AlScP₂ in No. 156 | GGA-PBEsol | elastic Debye temperature 294.4 K
AlB2-type tantalum diboride in No. 191 | GGA-PBEsol | elastic Debye temperature 655.5 K [experimental value: Debye temperature = 452 K (calorimetric, low temperature, acoustic modes only convention, low-temperature heat capacity)]
KAg3Cl4 in Pm-3m | PET-OMAD-S (machine-learned potential) | elastic Debye temperature 178.7 K
Na₂ClF in No. 123 | GGA-PBEsol | elastic Debye temperature 363.1 K
TiNbN2 in P-6m2 | GGA-PBEsol | elastic Debye temperature 796.1 K
K4HI3 in Pm-3m | GGA-PBEsol | elastic Debye temperature 148.0 K
cotunnite-type barium dichloride | GGA-PBEsol | elastic Debye temperature 191.7 K
D022 niobium trialuminide | GGA-PBEsol | elastic Debye temperature 641.8 K
hexagonal close-packed technetium | GGA-PBEsol | elastic Debye temperature 502.0 K [experimental value: Debye temperature = 411 K (A3)]
hexagonal niobium diboride, at 2 GPa | GGA-PBEsol | elastic Debye temperature 893.3 K [experimental value: NbB2 (P6/mmm) at ambient pressure: Debye temperature = 617 K (calorimetric, low-temperature heat capacity)]
In2AlSb3 in Imm2 | PET-OMAD-S (machine-learned potential) | elastic Debye temperature 215.0 K
ZnMgSe₂ in No. 156 | GGA-PBEsol | elastic Debye temperature 246.0 K